DFT results

Task: estimate the HSE06 result for Hf-site Si paired with Hf-site Sn in monoclinic HfO₂ (P2₁/c) (charge -1, spin 1/2, about C1 symmetry, nucleus: Hf with 7 O at 2.05 to 2.26 Å, 4.02 Å from the atom with the most spin) (remark: this charge is never the stable one; the isotropic part lacks core polarization).
Answer: smallest-magnitude principal value of the ¹⁷⁷Hf hyperfine tensor 8.79 MHz, ¹⁷⁷Hf A-tensor eigenvalue of intermediate magnitude 9.13 MHz and hafnium-177 hyperfine interaction tensor eigenvalue farthest from zero 12.5 MHz

Task: estimate the HSE06 result for Hf-site La paired with an O monovacancy in ordered Hf₀.₅Zr₀.₅O₂ (Pc) (polar orthorhombic phase, Hf and Zr in alternate (001) planes, charge +2, spin 1/2, on the O site with 2 Hf and 1 Zr at a mean 2.11 Å, about C1 symmetry, nucleus: Hf with 7 O at 2.01 to 2.24 Å, 2.2 Å from the atom with the most spin) (remark: the defect's images may have set the spin's place; the isotropic part lacks core polarization).
Answer: smallest-magnitude principal value of the ¹⁷⁷Hf hyperfine tensor -20.9 MHz, ¹⁷⁷Hf A-tensor eigenvalue of intermediate magnitude -22.0 MHz and hafnium-177 hyperfine interaction tensor eigenvalue farthest from zero -23.9 MHz